crystal  space group  case  method  result
intermetallic LaV6Sn6 (10-11)  P6/mmm  thickness t = 4.2 Å  DFT (PBEsol)  N(E) within ~0.2 eV of EF 0.973 states/eV per atom; spin polarisation near the Fermi level 1.96 %; largest local magnetic moment (spin contribution) 0.498 μ_B
intermetallic LaYRuCu  F-43m  -  r2SCAN meta-GGA  N(E) within ~0.2 eV of EF 0.638 states/eV per atom; mean Fermi velocity ⟨vF⟩ 4.855 10⁵ m/s
IrNi3B2 (iridium nickel boride)  -  (100)-oriented film, approx. thickness: 11 Å, orientation: {111} (parent cubic basis), substitution: Pd for outermost Ir  r2SCAN meta-GGA  N(E) within ~0.2 eV of EF 0.395 states/eV per atom
CoMnS3 (cobalt manganese sulfide)  P2_1/m  (100) face, thickness t = 11.3 Å  PBEsol+SOC  N(E) within ~0.2 eV of EF 0.557 states/eV per atom; largest local magnetic moment (spin contribution) 2.705 μ_B; maximum on-site orbital magnetic moment (absolute value) 0.027 μ_B
In2Te3  R-3c  (0001) surface, 13.3 Å film  HSE06 hybrid DFT  N(E) within ~0.2 eV of EF 0.262 states/eV per atom
Zr2Ta2Rh  I4/mmm  (101) surface, 13.0 Å film  r2SCAN meta-GGA  N(E) within ~0.2 eV of EF 0.903 states/eV per atom
HfV2B6  P6/mmm  -  DFT-LDA  N(E) within ~0.2 eV of EF 0.398 states/eV per atom
intermetallic Ti2TaFe  P4/mmm  -  r2SCAN+rVV10  N(E) within ~0.2 eV of EF 0.740 states/eV per atom; mean Fermi velocity ⟨vF⟩ 3.608 10⁵ m/s
intermetallic VPd2Ag (110)  P4/mmm  thickness t = 5.9 Å  HSE06 hybrid DFT  N(E) within ~0.2 eV of EF 0.671 states/eV per atom
intermetallic Pt3Ag2 (10-11)  R-3m  thickness t = 4.8 Å  DFT (PBEsol)  N(E) within ~0.2 eV of EF 1.157 states/eV per atom
Ti2Nb2C3N  R-3m  -  HISS  N(E) within ~0.2 eV of EF 0.264 states/eV per atom
BaIrO3 (barium iridium oxide)  P6_3mc  (10-10) face, thickness t = 19.8 Å  DFT (PBEsol)  N(E) within ~0.2 eV of EF 0.507 states/eV per atom